DFT results

amorphous InGaZnO4 (cooled at 3 K/ps), O atom (bonded to 1 In, 1 Ga and 1 Zn at 1.80 to 2.19 Å), defect-free, quenched sample 4
functional: HSE06 on r2SCAN geometries
remark: such values missed their lab check; a learned potential made the glass
¹⁷O NMR quadrupolar coupling parameter C_Q: -4.40 MHz